1. LuGaO$_3$ (Imma): r2SCAN mean atomic volume 11 Å³/atom
2. CdI2-type HfSe$_2$: MACE-MPA-0+D3(BJ) (machine-learned potential) mean atomic volume 24 Å³/atom